Simulation summary

SrAuSi3 (space group I4mm), (100) surface, 6.7 Å film / DFT-PBE / surface energy 0.73 J m-2
beta-Ge$_{3}$N$_{4}$(0001) surface (space group #176), slab thickness = 4.6 Å / PET-MAD-S 1.6 (machine-learned potential) / surface energy 2.32 J m-2
GaAlSbBi (space group R3m), (11-20) surface, 6.7 Å film / DFT-PBEsol (remark: doubtful: it includes the strain energy of another functional's geometry) / surface energy 0.52 J m-2
Ti$_{2}$HfCN$_{2}$(10-10) surface (space group #164), slab thickness = 5.3 Å / MACE-MPA-0 (machine-learned potential) / surface energy 2.96 J m-2
AgIn(100) surface (space group #12), slab thickness = 4.9 Å / DFT-PBE / surface energy 0.49 J m-2
GaAlNAs(11-20) surface (space group #156), slab thickness = 3.6 Å / rev-vdW-DF2 / surface energy 0.27 J m-2
Pb$_{3}$HgSeTe$_{3}$(010) surface (space group #38), slab thickness = 18.2 Å / rSCAN (remark: doubtful: it includes the strain energy of another functional's geometry) / surface energy 0.30 J m-2
MoCrSi$_{2}$(001) surface (space group #4), slab thickness = 9.4 Å / DFT-r2SCAN / surface energy 2.27 J m-2
C40 CrSi$_{2}$(0001) surface, slab thickness = 10.6 Å / DFT-r2SCAN (remark: doubtful: it includes the strain energy of another functional's geometry) / surface energy 2.01 J m-2
B2 KCl(110) surface (space group #221), slab thickness = 8.1 Å / PBE+D4 (remark: doubtful: it includes the strain energy of another functional's geometry) / surface energy 0.25 J m-2 [observed: KCl (Fm-3m): surface energy = 0.11 J/m² (298 K)]
LaNiAlSb(100) surface (space group #31), slab thickness = 6.3 Å / DFT-PBE / surface energy 0.85 J m-2
tetragonal MoB(110) surface, slab thickness = 4.4 Å / DFT (LDA) / surface energy 3.21 J m-2
SrAgAs(11-20) surface (space group #194), slab thickness = 4.4 Å / PET-OMat-S+D3(BJ) (machine-learned potential) / surface energy 1.00 J m-2
Sc$_{2}$InAlN$_{4}$(11-20) surface (space group #156), slab thickness = 3.5 Å / DFT-PBE / surface energy 1.26 J m-2
Zr$_{2}$NiZnAl$_{2}$(010) surface (space group #12), slab thickness = 7.6 Å / DFT-PBEsol / surface energy 1.93 J m-2
LuScAlN$_{3}$(010) surface (space group #44), slab thickness = 6.8 Å / DFT (LDA) / surface energy 1.27 J m-2
Zn$_{5}$S$_{2}$Se$_{2}$Te(100) surface (space group #119), slab thickness = 8.1 Å / Stillinger-Weber (force field) / surface energy 0.94 J m-2
rock-salt AlAs (space group Fm-3m), (001) surface, 8.0 Å film / PET-OMAD-S (machine-learned potential) / surface energy 0.57 J m-2
Li3Ga2 (space group R-3m), (0001) surface, 18.4 Å film / DFT-PBEsol / surface energy 1.90 J m-2
scheelite-type YVO$_{4}$(001) surface (space group #88), slab thickness = 8.5 Å / revPBE (remark: doubtful: it includes the strain energy of another functional's geometry) / surface energy 0.52 J m-2
VNbS$_{4}$(100) surface (space group #65), slab thickness = 4.1 Å / DFT-PBEsol / surface energy 0.88 J m-2
Ge$_{2}$Sb$_{2}$Te$_{5}$(010) surface (space group #8), slab thickness = 12.0 Å / DFT (LDA) (remark: doubtful: it includes the strain energy of another functional's geometry) / surface energy 0.26 J m-2
ordered NaCl$_{0.5}$Br$_{0.5}$(11-20) surface (space group #166), slab thickness = 10.4 Å / PET-OMAD-S (machine-learned potential) / surface energy 0.32 J m-2
Si2CGe (space group Pmc21), (110) surface, 6.0 Å film / PBE+D3 (remark: doubtful: it includes the strain energy of another functional's geometry) / surface energy 1.07 J m-2